Simulation summary

Calculations on Bi6CaSr3 (space group C2) with r²SCAN yield a theoretical electronic band gap of 0.00 eV. With HSE, we obtain for AuZn5 (space group P-62m) (-0.5% (0001) biaxial strain) a cell volume per atom of 15.0 Å³/atom. Calculations on Hg4SSe2Te (space group I-42m) with PET-OMat-S (machine-learned potential) yield a cell volume per atom of 31.2 Å³/atom. Calculations on Br2CsK (space group Fm-3m) with PET-OMat-S+D3(BJ) (machine-learned potential) (remark: without LO-TO splitting) yield a highest Γ-point phonon frequency of 82 1/cm. Calculations on Ba3O2S4Sr3 (space group Cm) with GGA-PBEsol yield a hole conductivity effective mass (directional harmonic mean) of 0.679 mₑ, a G_Hill of 21.79 GPa, a Young's modulus (Voigt–Reuss–Hill average) of 57.27 GPa, a highest Γ-point phonon frequency of the simulation cell of 321.1 1/cm, a ΔE_mix vs. P-3m1 Ba3OS2 and P-3m1 Sr3OS2 of 17.36 meV/atom and a VRH Poisson's ratio of 0.314. Calculations on Ag2H6Sn (space group Fm-3m) with HSE (remark: doubtful: it includes the strain energy of another functional's geometry) yield a formation energy of 0.75 eV atom⁻¹. Calculations on BaGaInTe4 (space group P-42m) with r²SCAN (remark: doubtful) yield a static relative permittivity of 11.3. Calculations on Ag3Zn (space group Pm-3m) with OFR2 yield an electronic DOS in a window of about ±0.2 eV centered on the Fermi energy of 0.269 states/eV per atom and an average Fermi velocity of 12.40 10⁵ m/s. With HSE, we obtain for Sn3S2SeTe3 (space group R3) a theoretical electronic band gap of 0.00 eV. With HSEsol+SOC, we obtain for BaP2Ti (space group C2/m) an electronic DOS in a window of about ±0.4 eV centered on the Fermi energy of 0.181 states/eV per atom. With r2SCAN+rVV10, we obtain for CdO6TiW (space group P312) a formation energy of -2.49 eV atom⁻¹. With DD-r2SCANH, we obtain for BiSnTe3 (space group R-3) a theoretical electronic band gap of 0.67 eV. Calculations on AuCuSn (space group I4/mmm) (+1.5% (001) biaxial strain) with HSE yield a lowest optical-branch frequency at the BZ center (negative for an imaginary mode) of 37.50 1/cm. With optB88-vdW, we obtain for CInScTi2 (space group P4/mmm) (remark: without LO-TO splitting) a highest Γ-point phonon frequency of 597 1/cm. With BEEF-vdW, we obtain for GaInPSb (space group Cc) a ΔE_mix vs. I-42d In2PSb and I-42d Ga2PSb of 7.948 meV/atom. Calculations on NiPt5Fe2 (space group I4/mmm) (-1.2% biaxial strain in the (001) plane) with MACE-MPA-0 (machine-learned potential) yield a lowest optical-branch frequency at the BZ center (negative for an imaginary mode) of 63.91 1/cm. Calculations on NiPt2Ru3 (space group P4/mmm) (+1.5% (100) biaxial strain) with LDA (remark: without LO-TO splitting) yield a highest Γ-point phonon frequency of 239 1/cm. With TASK, we obtain for Cd3Sn2Te5 (space group C2/m) a theoretical electronic band gap of 0.00 eV. Calculations on HfO4Zn2 (space group C2/m) with HSE yield a cell volume per atom of 12.9 Å³/atom. Calculations on BeCdSe2 (space group P-4m2) (+0.5% biaxial strain in the (001) plane) with r²SCAN yield a strain energy per atom of 0.202 meV/atom and an avg. in-plane stress (+ = tension) of 0.393 GPa. Calculations on SrO3 (space group Aea2) with r2SCAN+D4 yield a cell volume per atom of 14.1 Å³/atom. With r²SCAN, we obtain for La2ScY (space group P4/mmm) an electronic DOS in a window of about ±0.2 eV centered on the Fermi energy of 1.200 states/eV per atom and an average Fermi velocity of 3.436 10⁵ m/s. With r2SCAN+D3(BJ), we obtain for zinc-blende gallium nitride (space group F-43m) (-3% (110) biaxial strain) a strain energy per atom of 28.30 meV/atom and an avg. in-plane stress (+ = tension) of -13.48 GPa. With r²SCAN, we obtain for Br4RaSr (space group R-3m) (+2% (0001) biaxial strain) (remark: without LO-TO splitting) a highest Γ-point phonon frequency of 123 1/cm.